Calculated properties

[r2SCAN+rVV10] α-cristobalite SiO2(101) with 4.9 single silanols per nm², gain peak (mostly the C-O stretch of CO bonded to Mo; the 2nd highest in wavenumber of 4 such) in the infrared difference spectrum (after less before, reacting groups only, field normal to the surface, 20 cm-1 line width) of the step Mo(CO)6 → Mo(CO)5* + CO, 1.6 nm² cell (remark: such values missed their lab check in r2SCAN+rVV10; the product may have lower forms): harmonic wavenumber = 2017 1/cm